Calculated properties

Q: What does SevenNet-l3i5+D3(BJ) (machine-learned potential) give for Pb2ZrSnO6 (lead zirconium tin oxide) (space group Pmm2, no. 25)?
A: The volume is 14.5 Å³/atom.

Task: estimate the r²SCAN result for intermetallic Pt2NiAl3 (space group P-4m2, no. 115).
Answer: reflectance at 589 nm 65.02 %, refractive index at 589 nm 2.496, extinction coefficient at 589 nm 4.039, refractive index at 193 nm 1.285 and extinction coefficient at 193 nm 2.034

Q: What does HSE give for SrMgO4 (strontium magnesium oxide) (space group C2, no. 5) (+1.5% biaxial strain in the (100) plane)?
A: The onset of strong absorption (10 per μm) is 5.595 eV, the reflectance at 589 nm is 6.544 %, the refractive index at 589 nm is 1.688, the extinction coefficient at 589 nm is 0.000, the refractive index at 193 nm is 1.940 and the extinction coefficient at 193 nm is 0.255.

Task: estimate the PET-OMAD-S+D3(BJ) (machine-learned potential) result for Ta2SnO6 (space group C2/c) (-1% uniaxial strain along [010]).
Answer: energy relative to the unstrained cell 0.531 meV/atom and uniaxial stress, positive in tension -1.348 GPa

Task: estimate the MACE-MPA-0 (machine-learned potential) result for intermetallic AuAl8 (space group I4/mmm, no. 139) (+1.5% biaxial strain in the (100) plane).
Answer: energy relative to the unstrained cell 1.989 meV/atom and mean in-plane stress, positive in tension 1.320 GPa

Q: What does HSE06+D3 give for Al2GaTe3 (aluminum gallium telluride) (space group C2/m, no. 12)?
A: The density is 4.447 g/cm³, the mean distance to the nearest neighbour is 2.578 Å, the lattice constant a is 18.05 Å, the lattice constant b is 4.082 Å, the lattice constant c is 10.70 Å and the β of the conventional cell is 106.3 °.

Q: What does TM give for Ca2Ge3O8 (space group C2/m, no. 12) (remark: doubtful: it includes the strain energy of another functional's geometry)?
A: The energy of formation is -2.30 eV/atom.

Task: estimate the PBEsol+SOC result for rock-salt SnTe (space group Fm-3m) (remark: doubtful: it includes the strain energy of another functional's geometry).
Answer: energy of formation -0.28 eV/atom
Experimentally, it has a formation enthalpy of -61.2 kJ/mol (NaCl structure (B1), 298 K).

Task: estimate the r²SCAN result for TlAlPAs (space group I41md) (on the lattice of ScAlPAs).
Answer: mean distance to the nearest neighbour 2.455 Å and mean distance from the Tl site to its 6 nearest neighbours 2.725 Å

Task: estimate the M06-SX result for CdBeSeTe (space group P-4m2, no. 115).
Answer: calculated smallest direct gap 2.236 eV

Q: What does GW (G₀W₀@PBEsol) give for Hf2GeSiO8 (space group P-4m2) (+1% biaxial strain in the (001) plane)?
A: The calculated smallest direct gap is 5.346 eV.

Q: What does GGA-PBEsol give for Cd4SSe3 (space group Amm2, no. 38)?
A: The energy of formation is -0.57 eV/atom.

Q: What does OFR2 give for intermetallic TiAl7 (space group Fm-3m, no. 225)?
A: The volume is 15.8 Å³/atom.

Q: What does EV93 give for C22H8S6 (space group P-1, no. 2) (at 1 GPa) (remark: doubtful)?
A: The mean electron mass is 8.74 m_e.

Task: estimate the HSE result for GaAl4N2P3 (space group R3m) (-1.6% biaxial strain in the (10-10) plane).
Answer: calculated band gap 0.49 eV

Task: estimate the r²SCAN result for intermetallic TiMnIr (space group Imma, no. 74).
Answer: density of states within about 0.2 eV of the Fermi level 0.997 states/eV per atom and largest spin moment on one atom 2.845 μB

Task: estimate the TASK result for RbAlBiH (rubidium aluminum bismuth hydride) (space group R3m, no. 160) (remark: doubtful).
Answer: hole mass (harmonic mean over directions) 0.203 m_e

Q: What does HSE give for Cu2InNiF8 (copper indium nickel fluoride) (space group Cmmm, no. 65)?
A: The largest spin moment on one atom is 1.796 μB.

Q: What does rMS-RPBEl give for Ca2VO4 (calcium vanadium oxide) (space group Pbam, no. 55) (spins alternating (010) planes)?
A: The calculated band gap is 1.10 eV.

Task: estimate the HSE result for La3Te4 (space group R-3m) (on the lattice of La3Se4).
Answer: calculated band gap 0.00 eV

Q: What does GGA-PBEsol give for Sc2O3 (space group C2/m) (+2.4% shear strain between [001] and [010])?
A: The calculated smallest direct gap is 3.895 eV.
When unstrained Sc2O3 (bixbyite, Ia-3) is measured, the band gap is 6.3 eV.

Task: estimate the r²SCAN result for intermetallic Ti2WPt3 (space group P3m1, no. 156) (at 3 GPa).
Answer: calculated band gap 0.00 eV

Q: What does GGA-PBEsol give for Na2FeC5N6H4O3 (space group Pnnm, no. 58) (-3% biaxial strain in the (001) plane, other dimensions held)?
A: The lowest optical phonon at the zone centre (negative if imaginary) is -41.60 cm⁻¹, the mean electronic relative permittivity is 2.655 and the long-wavelength refractive index (mean over directions) is 1.629.
Experiment gives unstrained Na2FeC5N6H4O3 (orthorhombic, Pnnm) a refractive index of 1.575 (at 589 nm, middle principal value).

Task: estimate the r²SCAN result for intermetallic Ni8Sn3 (space group C2/m, no. 12).
Answer: energy of formation -0.08 eV/atom